Simulation summary

crystal, symmetry, system, method, remark, result
gaseous SiMe2(SH), -, name: dimethyl(sulfanyl)silicon, ωB97M-V without VV10//ωB97X-D3(BJ), not checked against measurements, mean static electronic polarizability ⟨α⟩ 12.0 Å3
acetone adsorbed on α-cristobalite SiO2(101) with 2.4 OSiMe3 and 2.4 OH per nm², -, "molecular adsorption, coverage 0.61 nm⁻²", r²SCAN+rVV10, "distant slab atoms move, so it may depend on the cell's size; one of several forms of this termination; at best metastable, as a reacted form is lower in r2SCAN+rVV10", sum of the net atomic Bader charges over the adsorbate 0.02 e; adsorption-induced vacuum level shift -0.35 eV
nonpolar o-phase (Pbcn) Hf₀.₅Zr₀.₅O₂ (100) film with 6 layers of metal ions and vacuum on both sides, -, "indexing cell: 4.9 × 5.7 × 5.2 Å, cation order: alternating Hf/Zr planes, H₂O coverage: 2 per 30 Å² cell on each face", r²SCAN on r²SCAN+rVV10 geometries, not checked against measurements, "formation energy relative to monoclinic P21/c bulk and gas-phase H₂O at 0 K 86.4 meV per cation; relative energy of the parent bulk polymorph, referenced to bulk monoclinic P21/c 107.4 meV per cation"
CO₂/fluorinated m-ZrO₂(1̄11) (18.0 F nm⁻²), -, "molecular adsorption, coverage 0.75 nm⁻²", r²SCAN+rVV10, "the surface is metastable, as it has a lower form", shortest adsorbate–surface O–Zr distance 2.66 Å; largest change in C-O bond length on adsorption 0.010 Å
tetragonal (P42/nmc) Hf0.5Zr0.5O2 with Ga on 6.25% of the cation sites and compensating vacancies on 1.56% of the O sites, -, "clamped to the polar phase's (111) plane at -3% biaxial strain, in its own lowest orientation, one quasi-random Hf15Zr15Ga2O63 cell", LDA, "the same calculation in r2SCAN+rVV10 missed its lab check; the tetragonal cell is distorted, and is tetragonal only on average", energy relative to the antipolar Pbca film -46.9 meV per formula unit
tetragonal P42/nmc HfO₂ containing 25 substitutional Zr atoms per 100 cation sites (dopants successively filling adjacent cation sheets normal to the polar phase's [100] direction), -, fully relaxed Hf₂₄Zr₈O₆₄ supercell, LDA, the same calculation in r2SCAN+rVV10 missed its lab check, ΔE relative to the polar Pca2_1 phase 54.1 meV per formula unit
Si, -, "substitutional tellurium, charge +1, spin 1/2, about Td symmetry, nucleus: Si with 4 Si at 2.35 to 2.36 Å, 3.64 Å from the atom with the most spin, mean of 12 alike", PBEsol on HSE06 geometries, probably depends on the cell's size; sensitive to the k-mesh; the isotropic part lacks core polarization, A_iso(²⁹Si) -4.95 MHz; anisotropic HF interaction constant b for ²⁹Si (defined by A∥ = a + 2b) -0.23 MHz
anatase TiO₂, "I4₁/amd, no. 141", "cobalt dopant on a titanium site, lowest-energy configuration for each charge state", DD-r²SCAN, the supercell may bias an open shell's anisotropy; not checked against measurements, "∂E^f/∂ε_biax, (001) plane, tensile ε > 0, q = -2, E_F = VBM -172 meV/%; strain derivative of the defect formation energy under uniaxial tension along [100], charge state -2, Fermi level at the VBM -69 meV/%"
reaction MoHCp(CO)3* → MoH(cyclo[CCHCHCHCH])(CO)3* + H* on Mo(110), -, -, RPBE//rev-vdW-DF2, this method puts whole depositions too far uphill, ΔE_rxn (species adsorbed separately) 0.20 eV
Si-doped stepped Rh(211) (one dopant atom on the Rh site 2.2 Å below the surface), -, -, rev-vdW-DF2, this method missed its lab check on pure metals, E_f(Si_Rh) with respect to solid Si and Rh -1.58 eV; segregation energy relative to the equivalent site 4.5 Å below the surface (negative if this site is favored) -0.47 eV
"wz-Al₀.₆₇Sc₀.₃₃N:Ca,Hf with 8.33% Ca and 8.33% Hf as percentages of all cation sites", -, "no applied stress, one SQS realization with cell contents Al₂₄Sc₁₆Hf₄Ca₄N₄₈, uniformly poled (one domain)", r2SCAN, not checked against measurements, "piezoelectric constant e31 -0.72 C/m2; piezoelectric constant e15 -0.19 C/m2; thin-film piezoelectric stress constant e31,f (clamped) -3.24 C/m2"
gas-phase dissociative electron attachment e⁻ + MeNO2 → CH2NO2 + H⁻, -, parent molecule: nitromethane, B2GP-PLYP-D3(BJ)//ωB97X-D3(BJ), not checked against measurements, "E_th (thermochemical, 0 K) 3.70 eV"
gas-phase dissociative electron attachment e⁻ + TaCl5(NCMe) → TaCl5⁻ + MeCN, -, NCMe: acetonitrile, B2GP-PLYP-D3(BJ)//ωB97X-D3(BJ), not checked against measurements, "E_th (thermochemical, 0 K) -1.53 eV"
AlNi, "Pm3̄m, no. 221", "freestanding nanowire (growth direction [110], diameter 0.47 nm), wire stoichiometry Al₃Ni₃, 6 atoms in the 1D unit cell, temperature 300 K, axial current flow", r2SCAN, "not checked against measurements; magnetic here, unlike the bulk, perhaps spuriously; functionals differ widely on its moments; its moments gain little, and may vanish with more k-points", ballistic conductance G_b 2.97 G₀; ballistic electrical conductance divided by cross-section area 1.33 ×10¹⁵ S/m²; per-area ballistic conductance ratio (G/A)/(G/A)_bulk 1.29; σ/σ_bulk (same constant τ) 1.33; majority-spin ballistic conductance fraction G_maj/(G_maj + G_min) 64 %
clean W(110) surface, -, "reaction W(CO)6 → W(CO)5* + CO*, 1.13 nm² surface unit cell", r²SCAN+rVV10, not checked against measurements; other bonds change too, "annealed-surface reaction energy, separated reactants to adsorbed products -6.15 eV"
monoclinic HfO₂, "P2₁/c, no. 14", "hydrogen interstitial adjacent to the fluorine interstitial, spin-polarized, total moment 0 μB at charge state 0 and 1 μB at charge state -1", HSE06, one charge is never the lowest (negative U); such values missed their lab check, "lattice relaxation energy in charge state 0, starting from the relaxed structure of charge state -1 0.97 eV; Huang–Rhys factor in charge state 0, starting from the geometry of charge state -1 25; effective phonon energy at charge 0, 0/-1 configuration coordinate 32 meV; effective phonon energy at charge -1, 0/-1 configuration coordinate 28 meV"